Simulation summary

At the r2SCAN+rVV10 level, an antiparallel bilayer of CdI2-type ZnBr2 on ZrSe2 sliding from AbC AcB to AbC BaC stacking (sites lettered from the bottom, anions in capitals, strained to a common lattice) (remark: not checked against measurements; rough, as the fitted sliding curve is poor) shows an interlayer sliding energy barrier E<sub>b</sub> from AbC AcB stacking order of 17.33 meV per unit cell, a sliding barrier per area out of AbC AcB stacking of 1.413 meV/Å^2 and an interlayer sliding energy barrier E<sub>b</sub> from AbC BaC stacking order of 7.90 meV per unit cell.
At the ωB97M-V/SMD//B3LYP-D4 level, the transformation of Ti(OH)<sub>3</sub>(OTi(OH)<sub>3</sub>) into Ti(OH)<sub>3</sub>(OC(O)(CH<sub>3</sub>)) by aqueous CH<sub>3</sub>COOH with release of Ti(OH)<sub>4</sub> (pure water as a continuum only, non-dissociated solutes at 1 mol/L) (remark: checked against only a few measurements) shows a ΔG at 25 °C of 20.6 kJ/mol and an E<sub>el</sub>(products) − E<sub>el</sub>(reactants) of 34.8 kJ/mol.
At the r2SCAN+rVV10 level, a shorted capacitor of wurtzite AlN (0001) between Pt(111) electrodes (8 cation planes thick, fcc Pt strained to fit the film, abrupt single-domain model, with 1 N removed and 1 O added for each outermost cation at its top interface, polarized toward the top interface, at the interface that the polarization points toward) (remark: not checked against measurements; an electrode reconstructed) shows a vertical distance between the outermost film cations and the electrode's surface plane of 2.02 angstrom, a first-layer buckling of the electrode of 0.11 angstrom, a Bader charge summed over the near half of the electrode, per interface area of -13.20 e/nm², an average net charge on the film's outermost oxygen atoms from Bader analysis of -1.73 e and a maximum height of the film's O atoms above its outermost cation plane of -1.02 angstrom.
At the r2SCAN on HSE06 geometries level, the Ge-Hf pair (Ge<sub>Al</sub>–Hf<sub>Al</sub>) in alpha-Al<sub>2</sub>O<sub>3</sub> (space group R-3c, rhombohedral) (charge -1, spin 1/2, about C3 symmetry, nucleus: O with 2 Al at 1.78 to 1.79 Å and 1 Hf at 2.00 Å, 2.66 Å from the atom with the most spin, mean of 3 alike) (remark: in a test radical the isotropic part was over 25% off the all-electron value) shows a ¹⁷O A<sub>iso</sub> of -5.52 MHz and an electron–nuclear dipolar coupling constant T for ¹⁷O (A∥ = A<sub>iso</sub> + 2T) of -3.00 MHz.
At the HSE06//r2SCAN+rVV10 level, hydroxyl-terminated monoclinic ZrO<sub>2</sub>(-111) with 4.5 bridging OH/nm², loaded with 0.8 HCl/nm² (1.33 nm² surface cell) (remark: a rebuilt layer, which a real surface needn't reach) shows a valence-band maximum (VBM) of the upper half-slab on the absolute vacuum scale of -7.33 eV and a LUMO level of the upper half of the slab relative to vacuum of -1.99 eV.
According to r2SCAN-D4/SMD//B3LYP-D4, the Ta–O bond-breaking reaction of the Ta<sub>2</sub>O<sub>5</sub> model cluster TaO(OH)<sub>2</sub>-OTaO(OH)<sub>2</sub> with AcOH in water (explicit solvation by 3 further H2O, 1 mol dm⁻³ etchant, mechanism in which the metal first coordinates the new ligand) (remark: this method missed its lab check; includes the metal's uptake of water; the metal may hold too few waters; forms with a further bridge, which can be much lower, were left out) has a ΔG‡ of TS4 (Ta–O bond scission) measured from the separated reactants at 25 °C of -51.0 kJ/mol and a ΔG of the product complex vs. separated reactants (25 °C) of -68.6 kJ/mol.
According to transition-state theory on HSE06-D3(BJ)//r2SCAN+rVV10 with a CCSD(T) cluster correction, the etch step (*Si)(*SiH)SiCl2 + HCl(g) → (*Si)SiCl3 + *SiH2 (HCl breaking the Si-Si chain bond; once the site has reacted with 1 HCl) on Si(110), with one H on each top Si atom (1.25 nm² cell) (remark: r2SCAN+rVV10 missed its lab check on barriers) has a log10 of the rate constant in s⁻¹ for passage from the adsorbed state through the TS at 25 °C of -21.0 and a log10 of the rate constant in s⁻¹ for passage from the adsorbed state through the TS at 250 °C of -7.0.
According to r2SCAN+rVV10 on rescaled rev-vdW-DF2 geometries, substitutional Ir on one Al site 5.3 Å below the Al-terminated Al<sub>3</sub>Ta(110) surface (remark: the same calculation in rev-vdW-DF2 missed its lab check on pure metals) has a ΔE<sub>sub</sub> (Ir from Ir(s), Al to Al(s)) of -0.07 eV.
At the r2SCAN with a full core hole level, an O atom (of a hydroxyl; neighbours Ga at 2.02 Å (which has 5 O), Ga at 2.15 Å (5 O), In at 2.32 Å (6 O); H at 0.991 Å; 0.99 Å from the defect) at interstitial H (charge +1; as a hydroxyl; nearest metals Ga at 2.5 Å, Ga at 2.6 Å, In at 2.8 Å, Ga at 2.8 Å and Ga at 2.8 Å) in amorphous In-Ga oxide (In:Ga = 1:5) (remark: such values missed their lab check; a learned potential made the glass; includes a lasting rearrangement of the glass) shows a shift in the O K-edge absorption threshold with respect to the same atom without the defect of 1.61 eV and a shift of the intensity-weighted mean energy of the O K-edge absorption vs. the same atom with the defect absent of 0.53 eV.
According to binary-encounter-Bethe (BEB) theory on G0W0 levels//ωB97X-D3(BJ), gaseous FeCpH (name: (cyclopentadienyl)hydridoiron) (remark: not checked against measurements) has a total electron-impact ionization cross section Q<sub>ion</sub>(70 eV) of 15.6 Å², a total electron-impact ionization cross section Q<sub>ion</sub>(100 eV) of 15.4 Å², a total electron-impact ionization cross section Q<sub>ion</sub>(200 eV) of 12.6 Å², a total electron-impact ionization cross section Q<sub>ion</sub>(500 eV) of 7.72 Å² and a total electron-impact ionization cross section Q<sub>ion</sub>(1000 eV) of 4.78 Å².
At the rev-vdW-DF2 level, atomic oxygen incorporated interstitially just below the Si-terminated (011) facet of IrSi (axes b < a < c, weakest-bound O of an adlayer of 10.2 atoms/nm² (8 per cell) moved into its most stable site no more than 2.15 Å below the surface, other O atoms left on the surface) (remark: the layer reconstructs the surface, and other reconstructions may be lower; a whole plane shifted sideways, so it may depend on the slab's size) shows a Δr<sub>max</sub> of the host atoms (due to all O in the cell) of 3.47 angstrom and a substrate distortion energy E<sub>dist</sub> per cell from all oxygen atoms combined of 11.06 eV.
According to TASK on r2SCAN geometries, InGaZnO<sub>4</sub> (space group R3m) with 6.25% W substitution on the Zn sublattice (7.7×10²⁰ cm⁻³) (layered crystal, Ga and Zn never sharing a layer, neutral dopant supercell, cell not relaxed after doping (undoped r2SCAN lattice), 3m site, no spin-orbit) (remark: not checked against measurements) has a band velocity at the Fermi surface normalized to the undoped band's (corrected for the dopant array's band folding) of 1, a fraction of spectral weight remaining in the unfolded band at the Fermi surface (FS) of 97 %, a W-derived fraction of the band at the Fermi level E<sub>F</sub> of 1.1 % and a band weight on replaced host atom (undoped, at FS) of 0.5 %.
At the PBEsol on rescaled r2SCAN geometries level, a freestanding 1.09-nm-thick (0001)-oriented thin film of hexagonal TaSi<sub>2</sub> (space group P6<sub>2</sub>22, hexagonal) (thickness of 5 atomic planes) (remark: not checked against measurements) shows an E − E<sub>bulk</sub> per atom at 0 K of 0.430 eV per atom and a surface excess energy based on nominal area at 0 K of 2.62 J/m^2.
At the r2SCAN ΔSCF on HSE06 geometries level, a Ge atom (bonded to 1 O at 1.80 Å and 2 Ge at 2.59 to 2.62 Å; 0.0 Å from the defect's centre; 0.3 Å into the Ge from the interface) at a Ge dangling bond (backed by two Ge and one O) (charge -1; 0.3 Å into the Ge from the interface) in a stack of GeO<sub>2</sub>-on-germanium system with (001) substrate orientation (remark: atoms' shifts narrowly missed their lab check; one small model of the interface) shows a Ge 2p core-level shift relative to the mean binding energy inside defect-free Ge of -0.65 eV.
According to r2SCAN+rVV10 on r2SCAN geometries, interstitial Rh in amorphous LaAlO<sub>3</sub> (charge state 0, averaged over the lowest-energy site in each cell) (remark: not checked against measurements; a learned potential made the glass) has an incorporation energy with respect to bulk Rh of 2.51 eV and an E<sub>sol</sub> (ref. free Rh atom) of -3.28 eV.
According to DFT-r2SCAN, diffusion of the pair of substitutional As and a vacancy on Si sites along the (114)[1-10] symmetric tilt grain boundary in C11b MoSi2 (remark: not checked against measurements) has a segregation energy referenced to the identical defect in bulk MoSi<sub>2</sub> (negative values favor segregation) of -2.36 eV.
According to HSE06 on r2SCAN geometries, an O atom (bonded to 1 Ga and 2 Zn at 1.82 to 1.91 Å) in amorphous ternary oxide containing gallium and zinc in a mole ratio of 1 to 5 (quenched, defect-free, sample ID 5) (remark: such values missed their lab check; a learned potential made the glass) has an oxygen-17 quadrupolar coupling C_Q of 5.25 MHz.
According to DFT-r2SCAN, an O atom (bonded to 3 Ga; 2.73 Å from the defect) at interstitial H (charge +1; as a hydroxyl; nearest metals Ga at 2.4 Å, Ga at 2.5 Å, Ga at 2.5 Å, Ga at 2.6 Å and Ga at 3.0 Å) in amorphous form of Ga<sub>2</sub>O<sub>3</sub> (remark: not checked against measurements; a learned potential made the glass; without the cell's charged background, about 0.2 eV higher per unit of positive charge; with the core hole its sign may differ) has an O 1s binding energy shift without final-state effects, relative to the O average in the defect-free film of 0.29 eV and an O 1s binding energy shift in the initial-state approximation, relative to the same atom without the defect of 0.17 eV.
At the DD-RSH-CAM level, Ti at an interstitial site in cubic Sc<sub>2</sub>O<sub>3</sub> shows a distance between Ti and its nearest neighbor O in the +4 charge state of 1.90 angstrom, a distance between Ti and its nearest neighbor O in the +3 charge state of 1.99 angstrom, a distance between Ti and its nearest neighbor O in the +2 charge state of 2.10 angstrom, a distance between Ti and its nearest neighbor O in the +1 charge state of 2.16 angstrom, a distance between Ti and its nearest neighbor O in the 0 charge state of 2.17 angstrom and a distance between Ti and its nearest neighbor O in the -1 charge state of 2.19 angstrom.
According to r2SCAN on HSE06 geometries, a vanadium atom occupying a Si lattice site adjacent to a missing Si atom in 4H-SiC (4H polytype, charge -1, spin 1, on the hexagonal site of Si and the quasi-cubic site of Si, about Cs symmetry, nucleus: V with 4 C at 1.77 to 2.01 Å, part of the defect, 3.1 Å from the atom with the most spin) (remark: not checked against measurements) has a vanadium-51 quadrupolar coupling C<sub>Q</sub> of 6.82 MHz.
According to HSE06 on r2SCAN geometries, a Zn atom (neighbours O at 1.91, 2.01 and 2.06 Å; H at 1.64 Å; nearest metal Zn at 2.87 Å; 1.64 Å from the defect) at an O vacancy holding one H (charge -1; as H on metal; the missing O was bonded to 2 Ga and 1 Zn; nearest metals Ga at 1.4 Å, Ga at 2.0 Å, Zn at 2.0 Å, Ga at 3.3 Å and Ga at 3.5 Å) in amorphous Ga-Zn oxide (Ga:Zn = 1:1) (remark: such values missed their lab check; a learned potential made the glass; metals trap two of the electrons; includes a lasting rearrangement of the glass) has a nuclear quadrupole coupling constant C_Q of ⁶⁷Zn of -25.4 MHz and an asymmetry η<sub>Q</sub> of the quadrupole coupling tensor of 0.68.
According to LAK on r2SCAN geometries, an In atom (bonded to 4 O; 3.81 Å from the defect) at an O vacancy holding one H (charge -1; as H on metal; the missing O was bonded to 3 Ga; nearest metals Ga at 1.5 Å, Ga at 2.1 Å, Ga at 2.4 Å, Ga at 3.7 Å and Ga at 3.8 Å) in a-In–Ga–Zn–O with cation ratio In:Ga:Zn = 1:4:1 (remark: such values missed their lab check, which had only other elements; a learned potential made the glass; metals trap two of the electrons, and in HSE06 such forms are almost never as stable as charge +1) has a QCC C_Q for In-115 of 167 MHz.
According to r2SCAN+rVV10//rev-vdW-DF2, the transfer of one hydrogen atom from SiH<sub>2</sub>I<sub>2</sub>* to the surface, leaving SiHI<sub>2</sub>*, on Cl-modified CoSi(100) (Co/Si-terminated, 8.5 preadsorbed Cl/nm²) (surface cell area 1.17 nm²) (remark: the same calculation in rev-vdW-DF2 missed its lab check on clean surfaces' barriers; the surface itself rearranges; it may split as it lands; the layer rearranges into a higher form than its reference, and a lower one may exist; the slab's lower magnetic state isn't used) has an activation energy from the adsorbed reactant of 1.61 eV.
According to PBEsol on HSE06 geometries, the As-Zn pair (As<sub>N</sub>–Zn<sub>Ga</sub>) in GaN (charge 0, spin 1/2, about Cs symmetry, nucleus: As with 3 Ga at 2.28 to 2.29 Å and 1 Zn at 2.37 Å, part of the defect and with the most spin) has an eQV_zz/h at the ⁷⁵As nucleus of 176 MHz and a Voronoi spin population of the atom of 0.388 electrons.
According to DFT-HSE06, the W-O pair (W<sub>Hf</sub>–O<sub>i</sub>) in monoclinic HfO<sub>2</sub> (charge +1, spin 1/2, about C1 symmetry, nucleus: O with 2 O at 2.03 to 2.25 Å and 3 Hf at 2.11 to 2.36 Å, part of the defect and with the most spin) (remark: this charge is never the stable one) has a ¹⁷O A<sub>iso</sub> of -59.3 MHz, an electron–nuclear dipolar coupling constant T for ¹⁷O (A∥ = A<sub>iso</sub> + 2T) of -94.9 MHz, a ¹⁷O quadrupolar coupling constant C<sub>Q</sub> of -8.39 MHz, an asymmetry of the EFG tensor of 0.23, a Voronoi spin population of the atom of 0.582 electrons and a s-orbital spin population in the atom's PAW sphere of 0.011 electrons.
According to harmonic transition-state theory on optB88-vdW//rev-vdW-DF2, the reaction NH* + O* → OH* + N* on Si-terminated CoSi2(111) precovered with 9.9 N per nm² (surface cell area 1.12 nm²) (remark: the same calculation in rev-vdW-DF2 missed its lab check on clean surfaces' barriers; the surface itself rearranges; the layer rearranges into a higher form than its reference, and a lower one may exist; the program warned about an electronic state; may include a further rebuilding of the surface) has a log10 of the backward rate constant in site⁻¹ s⁻¹ at 300 °C and unit coverages of 8.2.
At the ωB97M-V/C-PCM//B3LYP-D4 level, the cleavage of the Zr–O bond by H<sub>3</sub>PO<sub>4</sub> in water for the Zr(OH)<sub>3</sub>-OZr(OH)<sub>3</sub> cluster model of ZrO<sub>2</sub> (explicit solvation by 2 further H2O, 1 mol dm⁻³ etchant, mechanism in which the metal first coordinates the new ligand) (remark: this method missed its lab check; another path, with a much lower barrier, may be taken instead; the metal has fewer neighbors than in many solids, so may react far more easily than its film; the metal may hold too few waters; ωB97M-V's barriers on metals are below measured ones; forms with a further bridge, which can be much lower, were left out) shows an activation free energy at 25 °C (largest rise from the reactants or any earlier minimum) of 70.9 kJ/mol and a log₁₀(k<sub>TST</sub>/s⁻¹) per bond (25 °C, [etchant] = 1 M) of 0.4.
According to transition-state theory on RPBE, a single H adatom on Mo(100) (remark: the same calculation in r2SCAN+rVV10 missed its lab check on barriers; the search for paths was incomplete; a saddle lies slightly off the traced path; the prefactor is assumed, and may be tenfold off) has a k<sub>hop</sub> per path along the easiest direction (T = 25 °C) of 3.6e+10 s⁻¹ and a k<sub>hop</sub> per path along the easiest direction (T = 100 °C) of 1.3e+11 s⁻¹.
According to DFT-r2SCAN, the Sc-W pair (Sc<sub>Hf</sub>–W<sub>Hf</sub>) in ZrHfO<sub>4</sub> (space group Pc, monoclinic) (ordered phase of the alloy, minimum-energy defect configuration at each q) (remark: its two charges lie on unlike sites or axes; not checked against measurements) has a transition level ε(+/0) measured from the VBM of 2.65 eV, a pressure coefficient of ε(+1/0) − E<sub>V</sub> of 1 meV/GPa and a pressure coefficient of E<sub>C</sub> − ε(+1/0) of 13 meV/GPa.
At the DFT-PBEsol level, adsorbed Br* on the (111) facet of cubic Cu (space group Fm-3m, cubic) (Br adsorbed mid-terrace on unreconstructed vicinal (332), coordinated to 1 terrace Cu, close-packed B-type steps (triangular microfacet), terrace width 11.7 Å, one Br per 7.6 Å of step) (remark: not checked against measurements; on a coarse k-mesh; may be a saddle) shows an E − E(most stable mid-terrace site) of 0.45 eV.
At the DFT-r2SCAN level, zinc-doped AlP (F-43m) with a dopant concentration of 7.6×10²⁰ atoms/cm³ (3.12% of the aluminum replaced) (periodically doped with neutral impurities, r2SCAN cell parameters from before doping) (remark: not checked against measurements) shows a Δ(E<sub>V</sub> − E<sub>F</sub>) due to SOC for the undoped host with rigid bands at the same hole concentration p of 0.019 eV.
According to HISS, a Si3≡C• dangling bond near the SiO<sub>2</sub>/4H-SiC polar-face interfaces, model 2 (0.8 Å into the 4H-SiC from interface 2, the C face, (000-1), of 4H-SiC against SiO2, total charge 0, reaction: C• + H2 → C-H + H) (remark: one path at one site in one model; the start is hardly a minimum; the same calculation in HSE06 missed its lab check) has an initial-state energy on the reaction path, measured from the bare neutral dangling bond and isolated H<sub>2</sub> of 0.92 eV.